DFT results

Formula & Case & Method & Remark & Anharmonic wavenumber (Morse estimate) [cm-1] \\
\hline
(101) surface of α-cristobalite SiO2 with 4.9 Q³ silanols/nm² & band of the O-H stretch of weakly hydrogen-bonded OH bonded to Si (the higher in wavenumber of 2 such; 2 modes per cell) at the reacting site after the step O-SiMe3* + AlCl3 → O-AlCl2* + SiMe3Cl (earlier: SiMe3(NMe2) binds at O-H and loses NMe2 as HNMe2), cell area 1.6 nm² & r2SCAN+rVV10 & such values missed their lab check in r2SCAN+rVV10; the product may have lower forms; rough for a hydrogen-bonded group & 3556 \\